monoclinic HfO2 (space group P21/c), Ag on Hf's site, charge +2, spin 1/2, about C1 symmetry, nucleus: O with 1 Ag at 2.07 Å and 3 Hf at 2.17 to 2.36 Å, 2.71 Å from the atom with the most spin
functional: HSE06
principal ¹⁷O hyperfine value (smallest in size): -0.84 MHz
principal ¹⁷O hyperfine value (middle in size): 1.16 MHz
principal ¹⁷O hyperfine value (largest in size): -16.1 MHz
core-polarization part of the isotropic ¹⁷O hyperfine coupling: 4.95 MHz

Hf1 O4 Zr1 (space group #7), Si–Si defect pair (Si_Hf–Si_Hf), polar orthorhombic phase, Hf and Zr in alternate (001) planes, charge +1, spin 1/2, about C1 symmetry, nucleus: O with 1 Si at 1.75 Å and 2 Zr at 2.18 to 2.32 Å, 2.21 Å from the atom with the most spin
functional: HSE06
remark: a lower, rearranged state exists
principal ¹⁷O hyperfine value (smallest in size): -5.65 MHz
principal ¹⁷O hyperfine value (middle in size): -6.07 MHz
principal ¹⁷O hyperfine value (largest in size): -128 MHz
core-polarization part of the isotropic ¹⁷O hyperfine coupling: 34.5 MHz

alpha-Al₂O₃ (space group #167), Hf–Ca defect pair (Hf_Al–Ca_Al), charge +1, spin 1/2, about C1 symmetry, nucleus: O with 4 Al at 1.84 to 1.98 Å, 2.79 Å from the atom with the most spin
functional: HSE06
principal ¹⁷O hyperfine value (smallest in size): 0.77 MHz
principal ¹⁷O hyperfine value (middle in size): 0.82 MHz
principal ¹⁷O hyperfine value (largest in size): -12.0 MHz
core-polarization part of the isotropic ¹⁷O hyperfine coupling: 3.37 MHz

hafnon (HfSiO₄), Ti–Al defect pair (Ti_Hf–Al_Si), charge +2, spin 3/2, about C1 symmetry, nucleus: O with 1 Si at 1.63 Å, 1 Hf at 2.27 Å and 1 Ti at 2.30 Å, 4.04 Å from the atom with the most spin
functional: HSE06
principal ¹⁷O hyperfine value (smallest in size): -5.20 MHz
principal ¹⁷O hyperfine value (middle in size): -8.15 MHz
principal ¹⁷O hyperfine value (largest in size): -60.6 MHz
core-polarization part of the isotropic ¹⁷O hyperfine coupling: 16.4 MHz

β-Ga₂O₃, Ti–Li defect pair (Ti_Ga–Li_Ga), charge +2, spin 3/2, on the Ga site with 4 O at a mean 1.84 Å and the Ga site with 6 O at a mean 2.00 Å, about Cs symmetry, nucleus: O with 1 Li at 1.93 Å and 2 Ga at 2.03 Å, with the most spin
functional: HSE06
remark: the ground state is unsure
principal ¹⁷O hyperfine value (smallest in size): 28.4 MHz
principal ¹⁷O hyperfine value (middle in size): 28.5 MHz
principal ¹⁷O hyperfine value (largest in size): -106 MHz
core-polarization part of the isotropic ¹⁷O hyperfine coupling: 38.7 MHz

monoclinic ZrO₂, Sc–Ge defect pair (Sc_Zr–Ge_Zr), charge 0, spin 1/2, about C1 symmetry, nucleus: O with 1 Ge at 1.86 Å and 1 Zr at 2.17 Å, with the most spin
functional: HSE06
remark: a lower, rearranged state exists
principal ¹⁷O hyperfine value (smallest in size): 34.4 MHz
principal ¹⁷O hyperfine value (middle in size): 36.2 MHz
principal ¹⁷O hyperfine value (largest in size): -234 MHz
core-polarization part of the isotropic ¹⁷O hyperfine coupling: 77.7 MHz